First-principles data

| crystal | space group | functional | remark | result |
|---|---|---|---|---|
| cubic Ni$_2$SnZn | #225 | r2SCAN meta-GGA | - | volume-normalized absorption cross section of a small nanosphere in water (400–700 nm) 21 μm²/μm³; volume-normalized absorption cross section of a small nanosphere in water (700–1350 nm) 11 μm²/μm³ |
| triclinic C$_{14}$H$_{34}$N$_{12}$O$_{12}$S$_4$ | #2 | r2SCAN+rVV10 | - | per-atom electron population of the occupied C(2p) states 2.6; carbon 2p band centre (filled states only, valence band top at zero) -5.04 eV; per-atom electron population of the occupied H(1s) states 0.5; hydrogen 1s band centre (filled states only, valence band top at zero) -6.88 eV; per-atom electron population of the occupied O(2p) states 4.9; oxygen 2p band centre (filled states only, valence band top at zero) -3.05 eV |
| monoclinic K$_3$O$_3$SV | #11 | r2SCAN meta-GGA | - | calculated smallest direct gap 3.46 eV |
| Ge5As2Te8 | P-3m1 | r2SCAN+rVV10 | - | per-atom electron population of the occupied Ge(4s) states 1.9; barycentre of the filled part of the Ge 4s band referenced to the Fermi energy -7.73 eV; per-atom electron population of the occupied Ge(4p) states 2.2; barycentre of the filled part of the Ge 4p band referenced to the Fermi energy -4.25 eV; per-atom electron population of the occupied As(4s) states 1.9; barycentre of the filled part of the As 4s band referenced to the Fermi energy -11.24 eV |
| CsBa2VCl8 | P2/m | HSE06 hybrid DFT | - | maximum absolute local magnetic moment on V (atomic-sphere integration) 1.74 μ_B |
| monoclinic AgO$_3$Se | #12 | r2SCAN+rVV10 | elastically unstable | D$_{calc}$ 5.02 g cm⁻³ |
| rhombohedral CoCr$_3$Ta$_2$ | #166 | r2SCAN meta-GGA | - | volume-normalized absorption cross section of a small nanosphere in water (400–700 nm) 9.3 μm²/μm³; volume-normalized absorption cross section of a small nanosphere in water (700–1350 nm) 3.0 μm²/μm³ |
| tetragonal Ba$_2$NbS$_4$ | #139 | HSE06 hybrid DFT | - | maximum absolute local magnetic moment on Nb (atomic-sphere integration) 0.35 μ_B |
| orthorhombic Cl$_2$Na$_5$S$_4$Sb | #38 | r2SCAN+rVV10 | - | minimum Sb–S interatomic distance 2.34 Å; minimum Na–Cl interatomic distance 2.61 Å |
| KVO2(SeO4)·H2O | P21/c | r2SCAN meta-GGA | - | hydrostatic pressure coefficient of the energy gap 4.8 meV/GPa; calculated bandgap volume deformation potential α$_V$ -0.18 eV; calculated hydrostatic deformation potential of the lowest direct gap (dE/d ln V) -0.37 eV; bulk modulus B 37.4 GPa |
| Sr2Ni4GeP3 | P-4m2 | r2SCAN meta-GGA | - | unscreened intraband plasma energy 4.41 eV; lowest bare plasma energy over all polarisations 3.23 eV; lowest plasmon energy 16.44 eV; −ε$_1$/ε$_2$ at 633 nm 0.41; α$_s$ (opaque sample) 43 %; T$_{lum}$ (film thickness 10 nm) 46 % |
| monoclinic As$_2$PtS$_3$Sc$_6$ | #12 | r2SCAN meta-GGA | - | DOS(E$_F$) (with SOC) 0.54 per eV per atom |
| monoclinic Ga$_4$Ni$_2$Ti$_3$ | #12 | r2SCAN meta-GGA | - | net spin moment 0.21 μB per atom |
| hexagonal CaPt$_2$Sn | #194 | r2SCAN meta-GGA | - | 3d-projected local density of states at the Fermi level per eV per calcium atom 0.32; 5d-projected local density of states at the Fermi level per eV per platinum atom 0.30; 5s-projected local density of states at the Fermi level per eV per tin atom 0.053; 5p-projected local density of states at the Fermi level per eV per tin atom 0.74 |
| Ca2RhIrSn4 | Amm2 | r2SCAN meta-GGA | - | 3d-projected local density of states at the Fermi level per eV per calcium atom 0.26; 4d-projected local density of states at the Fermi level per eV per rhodium atom 0.33; 5d-projected local density of states at the Fermi level per eV per iridium atom 0.35; 5s-projected local density of states at the Fermi level per eV per tin atom 0.040; 5p-projected local density of states at the Fermi level per eV per tin atom 0.29 |
| hexagonal Bi$_2$GeHf$_6$ | #189 | r2SCAN meta-GGA | - | formation energy per atom -0.36 eV atom⁻¹ |